Calculated properties

* AsCo$_{2}$Sn in P2$_{1}$/c, no. 14: r²SCAN theoretical band gap E$_{g}$ 0.0 eV